{"compound": "CoPdGe₂", "space_group": "No. 4", "method": "PET-OMat-S (machine-learned potential)", "shear modulus (Hill average) [GPa]": 31.82, "Young's modulus (Hill average) [GPa]": 86.63, "Poisson's ratio (Hill average)": 0.361, "longitudinal speed of sound in a polycrystal [km/s]": 4.032, "transverse speed of sound in a polycrystal [km/s]": 1.881, "elastic Debye temperature [K]": 259.6}